Computed values

HSE06 hybrid DFT predicts that Cs₃MnBr₅ (space group I4/mcm, #140) has a magnitude of the largest Mn magnetic moment within atomic spheres of 4.41 μ_B.
HSE06 hybrid DFT gives Ba₃NbF₁₀ (space group Cmcm, #63) a magnitude of the largest Nb magnetic moment within atomic spheres of 0.51 μ_B.
HSE06 hybrid DFT predicts that AgCd₂(BO₃)₂ (space group P1̄, #2) has a magnitude of the largest Ag magnetic moment within atomic spheres of 0.49 μ_B.
HSE06 hybrid DFT predicts that CsSrCo2Br8 (space group P-1) has a magnitude of the largest Co magnetic moment within atomic spheres of 2.63 μ_B and a magnitude of the largest Br magnetic moment within atomic spheres of 0.33 μ_B.
HSE06 hybrid DFT gives Li₂TlCoO₄ (space group I4̄2m, #121) a magnitude of the largest Co magnetic moment within atomic spheres of 2.92 μ_B and a magnitude of the largest O magnetic moment within atomic spheres of 0.18 μ_B.
HSE06 hybrid DFT gives YCu₄Co₃O₁₂ (space group Im3̄, #204) a magnitude of the largest Co magnetic moment within atomic spheres of 1.80 μ_B and a magnitude of the largest Cu magnetic moment within atomic spheres of 1.04 μ_B.
HSE06 hybrid DFT gives SrCaMn₂O₆ (space group Pmc2₁, #26) a magnitude of the largest Mn magnetic moment within atomic spheres of 2.54 μ_B.
HSE06 hybrid DFT gives Cu₂MgV₂O₈ (space group C2/m, #12) a magnitude of the largest Cu magnetic moment within atomic spheres of 0.76 μ_B and a magnitude of the largest O magnetic moment within atomic spheres of 0.10 μ_B.